Calculated properties

DFT (r2SCAN) run on Zr₄PtSi [P4/nbm] finished: density = 8.15 g/cm³, energy above competing phases = 73 meV/atom, cohesive energy = 6.27 eV/atom, states at Fermi level = 1.10 per eV per atom
r²SCAN+rVV10 run on GaBr2 [Pnna] finished: magnetic moment = 0.00 μB per atom
DFT (r2SCAN) run on Li₂TiSiO₅ [P1] finished: magnetic moment = 0.00 μB per atom
DFT (r2SCAN) run on Ni₅B [Cmcm] finished: magnetic moment = 0.00 μB per atom